Calculated properties

Sn(NMe2)4 adsorbed on chlorinated monoclinic HfO2(-111), with 2.3 terminal Cl and 6.9 bridging Cl per nm², coverage 0.76 per nm², intact by rev-vdW-DF2//r2SCAN+rVV10 (remark: not checked against measurements) -> binding energy to the surface (negative if bound) -0.61 eV
Co(acac)3 adsorbed on α-cristobalite SiO2(101) with 4.9 single silanols per nm², undissociated, 0.61 molecules/nm² by RPBE-D3//r2SCAN+rVV10 (remark: the same calculation in r2SCAN+rVV10 missed its lab check) -> binding energy to the surface (negative if bound) -1.18 eV
benzotriazole adsorbed on Si(100)-(2×1), with one OH and one H on each dimer, and every OH on the same side of the row, undissociated, 0.85 molecules/nm² by rev-vdW-DF2//r2SCAN+rVV10 (remark: not checked against measurements) -> binding energy to the surface (negative if bound) -0.90 eV
atomic F adsorbed on chlorinated α-Al2O3(0001), with 5.1 terminal Cl and 5.1 bridging OH per nm², adsorbate density 0.73 nm^-2 by r2SCAN+rVV10 (remark: not checked against measurements; distant slab atoms move, so it may depend on the cell's size; at best metastable, as a reacted form is lower in r2SCAN+rVV10) -> binding energy to the surface (negative if bound) -2.09 eV, adsorption energy relative to ½ F2 -1.23 eV